First-principles data

Crystal, Case, Theory, Remark, Thermochemical threshold energy at 0 K [eV]
gas-phase dissociative ionization e⁻ + SeH(NMe2) → Se(NMe2) + H⁺ + 2 e⁻, -, r2SCAN-D4//ωB97X-D3(BJ), not checked against measurements, 16.22
MoFCl + F⁺ + 2e⁻ channel in the electron ionization of gas-phase MoF2Cl, -, B2GP-PLYP-D3(BJ)//ωB97X-D3(BJ), not checked against measurements, 22.70
gas-phase dissociative electron attachment e⁻ + Ir(CNMe) → Ir + CNMe⁻ (as loosely held pieces), CNMe: methyl isocyanide, ωB97M-V//ωB97X-D3(BJ), not checked against measurements, 2.75
SiF3 + H⁺ + 2e⁻ channel in the electron ionization of gas-phase SiHF3, -, r2SCAN-D4//ωB97X-D3(BJ), not checked against measurements, 17.65